Simulation summary

Within HSE06+D3, tetragonal Cd2TeS (P-4m2) is found to have a computed VBM–CBM gap of 1.44 eV.